Computed values

## Al4 Sr1 in I4/mmm, #139, +3% uniaxial strain along [001]
revPBE+D3(BJ) results
volume per atom: 21.3 Å3/atom

## Hf2 O6 Ti1 in P-3m1, #164, at 5 GPa
PBE0 results
calculated min. direct gap: 4.454 eV